First-principles data

Task: estimate the r2SCAN+rVV10 result for CsNi₂AuSe₄ (Cmmm).
Answer: formation enthalpy -0.49 eV per atom

Q: What does HSE06 give for nickel oxide hydroxide (Cmc2₁)?
A: The calculated Eg^dir is 2.59 eV and the density is 4.64 g/cm³.
In experiments on NiO(OH) (β), the density is 4.6 g/cm³.

Q: What does r2SCAN give for RbTl₂F₇ (I4/mmm)?
A: The density is 6.93 g/cm³, the energy relative to competing phases is 62 meV atom⁻¹ and the E_coh per atom is 3.27 eV per atom.

Task: estimate the r2SCAN result for Na2TlVO4 (I-42m).
Answer: calculated Eg^dir 3.54 eV

Q: What does HSE06 give for α-CsSnI3 (Pm-3m)?
A: The calculated VBM–CBM gap is 0.76 eV.

Task: estimate the HSE06 result for RbTlAu₂S₄ (P4/mnc).
Answer: magnetic moment 0.00 μB/atom

Task: estimate the HSE06 result for Cs2SnBi2 (P42/mcm).
Answer: cell volume per atom 51.1 Å³ per atom

Q: What does HSE06 give for Sr₂CuAlO₄ (Fmm2)?
A: The calculated Eg^dir is 4.05 eV.

Task: estimate the r2SCAN result for MgPdH₆ (Fm3̄m).
Answer: calculated VBM–CBM gap 1.85 eV

Q: What does PBE give for CoNi₃Be₄ (P4/mmm)?
A: The cell volume per atom is 8.8 Å³ per atom.

Q: What does r2SCAN give for CaMn4Zn4Ge4 (Imm2)?
A: The formation enthalpy is -0.13 eV per atom.

Task: estimate the PBE result for MgRh₂Be₄ (I4/mmm).
Answer: formation enthalpy -0.39 eV per atom